freestanding (001)-oriented tetragonal HfO2 (P42/nmc) thin film with a thickness of 6 cation layers, indexed on a 3.6 × 3.6 × 5.2 Å cell, 2×1 cell, bare | r²SCAN+rVV10 (remark: the same calculation in HSE06 missed its lab check; it may have no barrier to the lower form; only metastable; the k-mesh can miss a band edge) | ionisation energy from the bulk band edge (mean of both faces): 8.30 eV
free-standing cubic (P-43m) ZrO2(111) slab with 2 cation layers, bare | r²SCAN+rVV10 (remark: not checked against measurements; the film left that phase as it relaxed, and what it became depends on the search; the k-mesh can miss a band edge) | mean IE of the two faces: 7.16 eV | Eea averaged over the two sides: 2.79 eV | calculated energy band gap (counting any surface states): 4.37 eV
substrate-free Hf0.5Zr0.5O2 film 8 cation layers thick, cut parallel to the (-101) plane of the monoclinic P21/c crystal, Hf and Zr in alternate planes, at -3% biaxial strain, bare | one-shot HSE06 on r²SCAN+rVV10 orbitals and geometries (remark: not checked against measurements; the k-mesh can miss a band edge) | mean IE of the two faces: 7.42 eV | Eea averaged over the two sides: 2.00 eV | calculated energy band gap (counting any surface states): 5.42 eV